Simulation summary

Task: estimate the r2SCAN result for tetragonal KAgF$_3$ [I4/mcm, tetragonal] (bands: r2scan).
Answer: bandwidth of the frontier d states 3.70 eV, largest transfer integral within the frontier d-band manifold 0.509 eV, number of dimensions spanned by the strong hopping paths 3 and frontier d-level spread 1.57 eV

Task: estimate the PBEsol result for orthorhombic Rb$_2$CuBr$_2$Cl$_2$ [Cmce, orthorhombic].
Answer: bandwidth of the frontier d states 0.53 eV, largest transfer integral within the frontier d-band manifold 0.056 eV, number of dimensions spanned by the strong hopping paths 1 and frontier d-level spread 0.00 eV

Q: What does PBEsol give for monoclinic CuH$_2$F$_4$ [P2$_1$/c, monoclinic]?
A: The bandwidth of the frontier d states is 1.15 eV, the largest transfer integral within the frontier d-band manifold is 0.147 eV, the number of dimensions spanned by the strong hopping paths is 2 and the frontier d-level spread is 0.00 eV.

Task: estimate the PBEsol result for CsVOF3 [P4bm].
Answer: bandwidth of the frontier d states 0.80 eV, largest transfer integral within the frontier d-band manifold 0.102 eV, number of dimensions spanned by the strong hopping paths 2 and frontier d-level spread 0.00 eV

Task: estimate the PBEsol result for belloite (Cu(OH)Cl).
Answer: bandwidth of the frontier d states 1.36 eV, largest transfer integral within the frontier d-band manifold 0.191 eV, number of dimensions spanned by the strong hopping paths 2 and frontier d-level spread 0.49 eV

Task: estimate the r2SCAN result for tetragonal Cs$_2$AgCuF$_5$ [I4mm, tetragonal] (bands: r2scan).
Answer: bandwidth of the frontier d states 0.67 eV, largest transfer integral within the frontier d-band manifold 0.088 eV, number of dimensions spanned by the strong hopping paths 2 and frontier d-level spread 0.00 eV